r²SCAN+U predicts that SrCaMnTiO6 [P2_1] has an avg. Bader charge (Sr) of 1.61 e, an avg. Bader charge (Ca) of 1.62 e, an avg. Bader charge (Mn) of 2.03 e, an avg. Bader charge (Ti) of 2.36 e and an avg. Bader charge (O) of -1.27 e.